KInF4 in I-4m2, No. 119 / PBEsol / E_f: -2.49 eV atom⁻¹
MnFeB8 in C2/m, No. 12 / PBE+rVV10L (remark: doubtful: it includes the strain energy of another functional's geometry) / E_f: -0.23 eV atom⁻¹